Computed values

formula; space group; system; expt.; method; remark; result
Ba₂ReH₇; No. 8; -0.8% isotropic strain within the (001) plane; -; hybrid DFT (HSE06); -; theoretical smallest direct gap 2.680 eV
Ti₂SnAsTe₂; No. 115; -; -; SCAN+rVV10; -; density of states within about 0.2 eV of the Fermi level 0.414 states/eV per atom
Ag₂CaPbBr₆; No. 146; -; -; DFT (r2SCAN); doubtful; hole mass (harmonic mean over directions) 1.085 m_e
NaYSSe; No. 160; -; -; MACE-MPA-0 (machine-learned potential); without LO-TO splitting; top optical phonon 246 cm-1
BaSnO2; Pmmn; on the lattice of SrSnO2; -; DD-r²SCANH; -; theoretical smallest direct gap 2.491 eV
BaSr₃Ag₄Se₆; No. 8; -; -; HISS+SOC; -; theoretical band gap 2.18 eV
Al2Se5; I4/m; +1% biaxial strain in the (001) plane; -; DFT (LDA); -; theoretical smallest direct gap 1.712 eV
BaGa₂O₄; No. 182; in the BaAl₂O₄ lattice; -; r²SCANh+SOC; -; theoretical band gap 4.57 eV
ScWO4; Cmmm; -; -; TPSS; -; density of states within about 0.2 eV of the Fermi level 0.348 states/eV per atom
zinc-blende AlP; F-43m; +3% shear strain between [110] and [001]; unstrained AlP (F-43m): band gap = 2.45 eV (300 K, indirect); TM; -; theoretical band gap 1.42 eV
Au₂ZnGa₂; No. 164; -; -; MACE-MPA-0 (machine-learned potential); without LO-TO splitting; top optical phonon 156 cm-1
Te; No. 154; -; -; DFT (LDA); -; lowest optical phonon at the zone centre (negative if imaginary) -37.96 cm⁻¹
BeAg2GeTe3Se; P1; +1.5% biaxial strain in the (001) plane; -; DD-RSH-CAM; -; theoretical band gap 1.36 eV
HgP2; Pna21; -1.5% uniaxial strain along [001]; -; DFT (r2SCAN); -; volume 22.9 Å³/atom
Hg₄ZnSe₂Te₃; No. 160; -3% isotropic strain within the (112̄0) plane; -; LC-ωPBE+SOC; -; volume 28.7 Å³/atom
Si5Ge3; P-43m; -; -; Tersoff (force field); -; energy of mixing from Ge and Si in the Fd-3m structure 7.872 meV/atom
NaPS2; Cc; -; -; r²SCAN+D3(BJ); -; mean electron mass 0.88 m_e
WVPd₄; No. 123; -; -; PET-OMAD-S (machine-learned potential); -; energy of formation -0.18 eV/atom
KTiO₃; No. 12; -; -; vdW-DF-cx; -; theoretical band gap 1.88 eV
MoPt2S6; C2/m; -; -; hybrid DFT (HSE06); -; net moment 0.22 μB/atom
Th3Te3H3IBr2; Cm; -; -; rVV10; doubtful; hole mass (harmonic mean over directions) 0.956 m_e
Y₆In₂O; No. 225; -; -; DFT (LDA); -; energy of formation -1.06 eV/atom
Sr₂Mg₂PdPtSi₄; No. 21; -; -; DFT (PBEsol); -; energy of formation -0.63 eV/atom
MgCuInTe₃; No. 8; -; -; evGW0@r²SCAN; -; theoretical band gap 1.28 eV